Calculated properties

We ran RPBE on tantalum impurity at the CSL Σ9 (221)[1$\bar{1}$0] symmetric tilt boundary in fcc copper (one solute atom per 0.77 nm²) (remark: the same calculation in r2SCAN missed its lab check) and found that its E$_{seg}$ at the most favorable segregation site, relative to a substitutional site in bulk Cu (negative if bound) is -0.18 eV.